Computed values

Within r2SCAN+SOC, the (11-20) surface of TiMoC (space group R3m) (6.0 Å film) is found to have a work function Φ of 3.4 eV.
a (100)-oriented WFe<sub>2</sub>Ni surface (space group I-4m2, No. 119) (5.4 Å thick film) was studied in r2SCAN+rVV10, where its work function Φ equals 4.7 eV.
Within HISS+SOC, a thin film exposing the (11-20) face of MgIr<sub>2</sub>Zn<sub>6</sub> (~7 Å slab cut parallel to {10-10} of the hexagonal parent structure, with Ag occupying the outermost Zn sites) is found to have a work function Φ of 3.9 eV.
Within r2SCAN+D3(BJ)-ATM, a (100)-oriented LaIrSbO surface (space group P4/nmm, No. 129) (8.4 Å thick film) is found to have a work function Φ of 3.5 eV.
a (010)-oriented Ca<sub>3</sub>Ga<sub>2</sub>Ge<sub>4</sub> surface (space group C2/m, No. 12) (8.2 Å thick film) was studied in DFT (PBEsol) (remark: doubtful: the cells may differ in a second way, such as a distortion that only some of them made, so their differences needn't come from the stated change), where its work function Φ equals 3.6 eV.
The (10-10) surface of TaRh3 (space group P63/mmc) (9.5 Å film) was studied in TM, where its work function Φ equals 4.5 eV.
Within DFT (r2SCAN), a (100)-oriented BaScAu surface (space group P4/nmm, No. 129) (12.0 Å thick film) is found to have a work function Φ of 2.5 eV.
Within TM, a 2D sheet of Ni<sub>5</sub>SnSe<sub>2</sub> (space group I4/mmm, No. 139) (N = 2 layers) is found to have a work function Φ of 4.8 eV.